Calculated properties

At the r2SCAN+rVV10 level, C6H5Ag2ClO5S in P21/c shows an E_f of -0.5 eV/atom. At the r²SCAN level, IrRhCa2Sb2 in Ibam shows an E_f of -0.8 eV/atom. According to r²SCAN, AuY2Si in Amm2 has an E_f of -0.9 eV/atom. According to r²SCAN, Al2In3La3 in Cmcm has an E_f of -0.6 eV/atom. At the r2SCAN+U level, Mn3AsO8 in P63mc shows an E_f of -1.7 eV/atom. At the r2SCAN+U+rVV10 level, Cs2FeBr4 in P-1 shows an E_f of -1.6 eV/atom. At the r²SCAN level, NbNi2Al3 in P4/mmm shows an E_f of -0.6 eV/atom. According to r²SCAN, Ir5Ru2Cr in Fmm2 has an E_f of -0.1 eV/atom. At the r²SCAN level, Na2SeO4 (sodium selenate) in Cmcm shows an E_f of -1.5 eV/atom. When Na2SeO4 (Fddd) is measured, the formation enthalpy is -1076.5 kJ/mol (298.15 K). According to r²SCAN, Al2Y4S in C2/m has an E_f of -0.9 eV/atom. According to r2SCAN+rVV10, Zn3Sr4Sb8 in I-42m has an E_f of -0.7 eV/atom. According to r2SCAN+rVV10, Pu2MgI6 in C2/m has an E_f of -1.3 eV/atom. According to r2SCAN+U, Li4CoCrO6 in C2 has an E_f of -2.0 eV/atom. At the r2SCAN+U level, PuAc2K3O6 in C2/m shows an E_f of -2.8 eV/atom. At the r²SCAN level, TbBa4SbO8 in Cmmm shows an E_f of -2.9 eV/atom. According to r²SCAN, AmPbF7 in P21 has an E_f of -2.9 eV/atom. According to r²SCAN, Pt2RhLa4 in C2/m has an E_f of -0.9 eV/atom. According to r²SCAN, Ba3LaSn2O9 in P-3m1 has an E_f of -2.6 eV/atom. At the r²SCAN level, CaKCsF4 in I4mm shows an E_f of -3.5 eV/atom. According to r2SCAN+rVV10, Na2LiBr3 in Immm has an E_f of -1.8 eV/atom. At the r²SCAN level, LaCs2F6 in P-62m shows an E_f of -3.3 eV/atom. According to r²SCAN, NbTi2Si in P4/mmm has an E_f of -0.5 eV/atom. According to r²SCAN, ZrCeCa2N4 in P2/m has an E_f of -1.6 eV/atom. According to r2SCAN+rVV10, KYMgS3 in P21/m has an E_f of -1.9 eV/atom.